| formula | case | theory | Bader charge of Ga (ground state) [e] | change in the Bader charge of Ga (from the perfect crystal) [e] |
|---|---|---|---|---|
| GaN | Be_Ga–As_N pair, charge -1, atom: Ga with 3 N at 1.94 to 1.95 Å and 1 As at 2.26 Å, 2.3 Å from the defect | r²SCAN | 1.37 | -0.24 |